formula & system & functional & remark & H imaginary frequency, lowest of 3 modes, frozen-host approximation [cm^-1] & frequency of the second-lowest of the three hydrogen vibrational modes with the host held fixed [cm^-1] & frequency of the highest of three localized H vibrations with the host held fixed [cm^-1] \\
\hline
one additional H atom incorporated in an amorphous Ru$_{72}$B$_{28}$ matrix & in one cell, at the highest saddle of the easiest endless path, with nearby atoms Ru 1.71, Ru 1.74, Ru 1.76, B 1.93 Å away & r2SCAN & a learned potential made the glass & 146 & 1320 & 1616 \\